Computed values

- La2Sn3 (space group P4/mbm): DFT (r2SCAN) average volume of lanthanum atoms by Bader partitioning 25.7 Å³, average volume of tin atoms by Bader partitioning 34.2 Å³
- CaNb2Ru3 (space group P4/mmm): DFT (r2SCAN) average volume of calcium atoms by Bader partitioning 13.0 Å³, average volume of niobium atoms by Bader partitioning 13.0 Å³, average volume of ruthenium atoms by Bader partitioning 21.5 Å³
- LaNiSb3 (space group Pbcm): DFT (r2SCAN) average volume of lanthanum atoms by Bader partitioning 23.0 Å³, average volume of nickel atoms by Bader partitioning 13.9 Å³, average volume of antimony atoms by Bader partitioning 29.4 Å³
- cubic CsPbBr3 (space group Pm-3m): r2SCAN+rVV10 average volume of cesium atoms by Bader partitioning 45.4 Å³, average volume of lead atoms by Bader partitioning 23.7 Å³, average volume of bromine atoms by Bader partitioning 43.8 Å³
- Pd2Au7 (space group P-31m): DFT (r2SCAN) average volume of palladium atoms by Bader partitioning 15.5 Å³, average volume of gold atoms by Bader partitioning 17.3 Å³
- CdP6N12H4 (space group Cmce): DFT (r2SCAN) average volume of cadmium atoms by Bader partitioning 14.6 Å³, average volume of phosphorus atoms by Bader partitioning 3.4 Å³, average volume of nitrogen atoms by Bader partitioning 15.3 Å³, average volume of hydrogen atoms by Bader partitioning 2.9 Å³
- Na3Sm2YS6 (space group C2/m): DFT (r2SCAN) average volume of sodium atoms by Bader partitioning 9.4 Å³, average volume of samarium atoms by Bader partitioning 17.6 Å³, average volume of yttrium atoms by Bader partitioning 14.4 Å³, average volume of sulfur atoms by Bader partitioning 33.7 Å³
- Er2Ni12As7 (space group P-6): DFT (r2SCAN) average volume of erbium atoms by Bader partitioning 14.7 Å³, average volume of nickel atoms by Bader partitioning 11.5 Å³, average volume of arsenic atoms by Bader partitioning 16.4 Å³